When a (11-20)-oriented film of GeTe (t ≈ 10 Å, outermost Ge atoms replaced with Pb) is calculated with DFT-r2SCAN, the electron affinity χ is 3.7 eV. When a (11-20)-oriented surface of 2H-SiC (space group P63mc) (film thickness: 10.8 Å, termination: H) is calculated with DFT-PBE, the electron affinity χ is 2.3 eV. We ran DFT (LDA) on a (010)-oriented surface of monoclinic ordered In0.75Ga0.25Sb (space group Cm) (6.9 Å slab) and found that its electron affinity χ is 4.6 eV. When the (110) surface of zinc-blende GaAs (space group F-43m) (14.2 Å film) is calculated with DFT-PBE, the electron affinity χ is 4.1 eV. In the lab, it shows an electron affinity of 4.07 eV (single crystal, (110) face, photoelectric threshold minus gap). When a (11-20)-oriented surface of rhombohedral ordered Ge0.75Si0.25 (space group R3m) (film thickness: 4.0 Å, termination: H) is calculated with DFT-r2SCAN, the electron affinity χ is 2.7 eV. When a (001)-oriented surface of orthorhombic ordered Si0.5Ge0.5 (space group Pmma) (film thickness: 22.2 Å, termination: H) is calculated with DFT (LDA), the electron affinity χ is 4.0 eV. When a (010)-oriented surface of β-AgAlO2 (6.9 Å slab) is calculated with DFT-PBE, the electron affinity χ is 4.9 eV. When a (100)-oriented surface of orthorhombic Cd3SeS2 (space group Imm2) (6.3 Å slab) is calculated with r2SCAN+D3(BJ), the electron affinity χ is 4.0 eV. When a free-standing 2D crystal of rhombohedral ordered GaTe0.5S0.5 (space group R3m) (N = 2 layers) is calculated with rev-vdW-DF2 (remark: doubtful), the electron affinity χ is 5.4 eV. When a free-standing 2D crystal of monoclinic ordered MoS0.5Se1.5 (space group Cm) (N = 2 layers) is calculated with PBE+D3(BJ) (remark: doubtful), the electron affinity χ is 3.7 eV. When the (10-10) surface of wurtzite ZnSe (space group P63mc) (6.9 Å film) is calculated with PBE+U, the electron affinity χ is 3.7 eV. In the lab, ZnSe (F-43m) shows an electron affinity of 4.09 eV (approximate value). When a (100)-oriented surface of tetragonal Ag2HgSiTe4 (space group I-42m) (9.4 Å slab) is calculated with DFT-r2SCAN, the electron affinity χ is 4.9 eV. We ran DFT-PBE on a (001)-oriented surface of orthorhombic SrMgO2 (space group Pnma) (5.7 Å slab) and found that its electron affinity χ is 2.3 eV. We ran DFT-r2SCAN on a sheet of HfSSe and found that its electron affinity χ is 5.0 eV. We ran PBE+D3(BJ) on a (11-20)-oriented surface of rhombohedral CsICl2 (space group R-3m) (6.0 Å slab) and found that its electron affinity χ is 3.7 eV. When a (110)-oriented surface of cubic AlN (space group F-43m) (6.2 Å slab) is calculated with DFT-PBE, the electron affinity χ is 3.3 eV. As measured, AlN (wurtzite, P63mc) has an electron affinity of 1.9 eV (298 K).